First-principles data

Within harmonic transition-state theory on RPBE//rev-vdW-DF2, the elementary step cyclo[CH(O)CH$_2$CH$_2$CHCHCH]* + O* -> cyclo[CCH(O)CH$_2$CH$_2$CHCH]* + OH* on the Ru(10$\bar{1}$1) surface is found to have a log10 of the site-normalized forward rate constant in s⁻¹ at unit coverages, 200 °C of 0.4, a log10 of the site-normalized forward rate constant in s⁻¹ at unit coverages, 300 °C of 2.7, a log10 of the site-normalized forward rate constant in s⁻¹ at unit coverages, 400 °C of 4.3 and a base-10 logarithm of the per-site reverse rate constant in s⁻¹ at 300 °C and unit coverages of 6.5. the reaction NH2* → NH* + H* on Ir(111) precovered with 7.8 NH per nm² (1.03 nm² cell) was studied in harmonic transition-state theory on optB88-vdW//rev-vdW-DF2 (remark: the same calculation in rev-vdW-DF2 missed its lab check on clean surfaces' barriers; the barrier may be far too high, as the path may not begin at the reactant's lowest pose; the layer rearranges into a higher form than its reference, and a lower one may exist; the barrier may be too low, as DFT didn't follow the whole path), where its log10 of the forward rate coefficient in s⁻¹ at 200 °C equals -5.0, its log10 of the forward rate coefficient in s⁻¹ at 300 °C equals -1.9, its log10 of the forward rate coefficient in s⁻¹ at 400 °C equals 0.2 and its base-10 logarithm of the per-site reverse rate constant in s⁻¹ at 300 °C and unit coverages equals 2.4. Within harmonic transition-state theory on RPBE//rev-vdW-DF2, the decomposition of surface-bound CH$_3$CH$_2$C to surface-bound CH$_3$CHC and hydrogen adatom on Mo(321) is found to have a log10 of the forward rate coefficient in s⁻¹ at 200 °C of 11.1, a log10 of the forward rate coefficient in s⁻¹ at 300 °C of 11.4, a log10 of the forward rate coefficient in s⁻¹ at 400 °C of 11.7 and a base-10 logarithm of the per-site reverse rate constant in s⁻¹ at 300 °C and unit coverages of 7.1. Within harmonic transition-state theory on rev-vdW-DF2, CCHCHCCCO(ads) → CCHCHCC(ads) + CO(ads) on Rh(211) (remark: this method missed its lab check on barriers) is found to have a log10 of the forward rate coefficient in s⁻¹ at 200 °C of 11.1, a log10 of the forward rate coefficient in s⁻¹ at 300 °C of 11.6, a log10 of the forward rate coefficient in s⁻¹ at 400 °C of 12.0 and a base-10 logarithm of the per-site reverse rate constant in s⁻¹ at 300 °C and unit coverages of 0.1.